- GaBa<sub>2</sub>SbS<sub>5</sub> in Pnma: r²SCAN+rVV10 and r²SCAN strongest infrared line 266 cm-1, strongest infrared line's intensity 470 km/mol, total infrared intensity 3266 km/mol, highest polar longitudinal frequency 398 cm-1
- BiAgO<sub>2</sub> in P2<sub>1</sub>/m: r²SCAN+rVV10 and r²SCAN strongest infrared line 190 cm-1, strongest infrared line's intensity 858 km/mol, total infrared intensity 2750 km/mol, highest polar longitudinal frequency 627 cm-1